DFT results

Q: What does HSE12 give for a sheet of SnGeSe4 (C2/c) (1 layer)?
A: The calculated band gap is 1.29 eV.

Q: What does HSE06 give for a (001)-oriented surface of calcium hexafluorotitanate (CaTiF₆) (Fm-3m, no. 225) (4.1 Å film)?
A: The calculated band gap is 6.85 eV.

Task: estimate the HSEsol+SOC result for V₅Ge (Cmmm, no. 65).
Answer: calculated band gap 0.00 eV

Task: estimate the HSE06 result for a (100)-oriented surface of MoFr₂OCl₅ (I4mm, no. 107) (10.9 Å film).
Answer: calculated band gap 2.55 eV